First-principles data

* reaction 9 AlH3(N(CH3)3)(g) + 2 Co(CO)3(NO)(g) → Co2Al9(s) + 9 N(CH3)3(g) + 6 CO(g) + 23/2 H2(g) + N2(g) + 2 H2O(g): rev-vdW-DF2 (remark: this method missed its lab check, putting depositions too far uphill) electronic reaction energy ΔEr -2.53 eV, free energy change of the reaction at 200 °C, 1 bar of each gas -13.96 eV, free energy change of the reaction at 300 °C, 1 bar of each gas -16.22 eV, free energy change of the reaction at 400 °C, 1 bar of each gas -18.48 eV
* non-crystalline Al₂O₃ with 7.2 surface OH groups per square nanometer, reaction Mo(MeCp)(CO)2(NO) → Mo(MeCp)(CO)(NO)* + CO (Mo(MeCp)(CO)2(NO) = dicarbonyl(methylcyclopentadienyl)(nitrosyl)molybdenum) at a full inhibitor layer of acetylacetone (enol) (bound by Hacac + OH* → C5H7O2* + H2O; 3.6 per nm²), less one molecule per cell,, 1.11 nm² supercell, gas pressure 10 Pa: transition-state theory on ωB97M-V//r2SCAN+rVV10 (remark: not checked against measurements; one patch of a glass that a learned potential made; the slab has a lower form; with estimated vibrations) log10 of the first-order rate constant for reaction of the adsorbed species, in s⁻¹, at 250 °C -5.9